Crystal; Space group; Method; B_0 [GPa]
RuGaGe; F-43m, no. 216; hybrid DFT (HSE06); 146
Ag2GeTe2O; Cmc21; MACE-MPA-0 (machine-learned potential); 25
ZnHgS2; P3m1, no. 156; PBEsol+U+D4; 70
BaCu2TiTe3Se; P1, no. 1; PET-OMat-S (machine-learned potential); 27